DFT results

Formula; Symmetry; System; Theory; Result
orthorhombic BaYAgSe₂S; Cmcm; (001)-oriented surface, terminated by half a plane of BaAgS over Se, from the bulk band edges; r²SCAN+rVV10; ionisation energy 4.47 eV
spinel CoCr₂O₄; -; (111)-oriented surface, terminated by half a plane of Cr over Co, from the bulk band edges; r²SCAN+U; ionisation energy 4.43 eV
orthorhombic yttrium tungsten carbide YWC₂; Pnma; -; DFT (r2SCAN); V/N 13.0 Å³/atom
tetragonal ordered Cu₂Cd₀.₅Zn₀.₅SnS₄; P4̄2m; (102)-oriented surface, terminated by half a plane of S over Cu₂ZnSnS₂; DFT (r2SCAN); work function 5.45 eV